Computed values

Formula, Space group, Case, Functional, Remark, Result
rhombohedral ZnInGaO4 (indium gallium zinc oxide), R3m, Bi substituting for Zn, HSE, -, no-phonon line energy for electron trapping by the defect in charge state +2 1.92 eV; reorganisation energy λ for electron capture by a centre of charge +2 0.83 eV; average phonon energy for electron capture in charge state +2 65 meV; lower bound on the Huang–Rhys factor S for electron capture in charge state +2 12.6; classical barrier for electron capture by multiphonon emission at a center of charge +2 0.36 eV; luminescence peak if a centre of charge +2 captures an electron radiatively 1.09 eV
α-SiO2(0001) (quartz) with 9.7 geminal Si–OH groups per nm², -, "surface Si atom (bonded to 3 O, and to O of the adsorbate; 1.0 Å below the adsorbate-free surface's top heavy atom) beside reacted atomic O (turned into HO2 (with OH from the slab, on Si)), θ = 0.70 nm⁻²", r2SCAN on r2SCAN+rVV10 geometries, other products may be lower, "ground-state partial charge on Si from Bader analysis 3.21 e; Bader charge on Si in the core-hole state, including the charge of the hole 3.45 e"